formula	space group	case	theory	result
BaCu2O2	I41/amd	-	r²SCAN	calculated energy gap 1.65 eV
tetragonal MgCu2I4	I-42m, tetragonal	-	HSE06	density 4.648 g/cc; mean nearest-neighbour distance 2.663 Å; unit-cell edge length a 6.178 Å; c lattice constant 12.34 Å; average of the 4 shortest interatomic distances from the Mg site 2.743 Å
PdZnO2	R-3m	+5.4% shear strain between [1-100] and [0001]	PBEsol+DMFT	maximum PM-phase persistent d-shell moment 0.081 μ_B; largest equal-time local magnetic moment of any d shell 0.944 μ_B; QP mass enhancement 1.075
monoclinic Co2PdPt2	C2/m, monoclinic	constrained to the Co2PdNi2 lattice	optPBE-vdW	density of states within about 0.2 eV of the Fermi energy 1.037 states/eV per atom; spin polarization around the Fermi energy -25.04 %; maximum local spin moment 1.609 μ_B